r2SCAN meta-GGA run on orthorhombic CuCoZrS4 (space group Imma) finished: volume = 18 Å³/atom
r2SCAN meta-GGA run on hexagonal BaYZn2Ge2 (space group P63/mmc) finished: electrons per atom (filled shells, Ge 4s) = 1.6, band centre from the Fermi level (filled shells, Ge 4s) = -8.81 eV, electrons per atom (filled shells, Ge 4p) = 3.9, band centre from the Fermi level (filled shells, Ge 4p) = -2.52 eV